When the gas-phase dissociative ionization e⁻ + SnHMe3 → SnMe3 + H⁺ + 2 e⁻ is calculated with B2GP-PLYP-D3(BJ)//ωB97X-D3(BJ) (remark: not checked against measurements), the minimum energy thermochemically required for the reaction at 0 K is 16.74 eV.